Computed values

According to TPSS, MoWS3Se [P3m1, trigonal] (remark: doubtful: it includes the strain energy of another functional's geometry) has an E_f of -0.77 eV/atom. According to LDA, Ge2BiGaS5 [P3m1, trigonal] (remark: doubtful: it includes the strain energy of another functional's geometry) has an E_f of -0.43 eV/atom.